Calculated properties

rock-salt LiBr [Fm-3m] / HSE06 / magnetic moment: 0.00 μB/atom
trigonal AlHPbSr [P3m1] / r²SCAN / magnetic moment: 0.00 μB/atom
NaBa2InS4 [Ama2] / r2SCAN+rVV10 / magnetic moment: 0.00 μB/atom
hexagonal Hg3Tm [P6_3/mmc] / r²SCAN (remark: 4f moments left out) / magnetic moment: 0.00 μB/atom